When Ir(CH2CHCH2)(CO)3* → Ir(CH2CHCH2)(CO)2* + CO* on NH-precovered Ir(111) (5.6 NH/nm²) (A = 1.61 nm²) is calculated with rev-vdW-DF2 (remark: the layer has a lower arrangement that the search missed; the layer rearranges into a higher form than its reference, and a lower one may exist; the search may have missed a lower arrangement of the layer), the breaking Ir-O bond distance at the TS is 2.62 Å, the TS imaginary mode frequency with a frozen slab (absolute value) is 68 cm^-1, the Q_ads^TS (Bader, net) is -0.74 e and the ΔE_ZPE‡ for the forward reaction is -0.03 eV.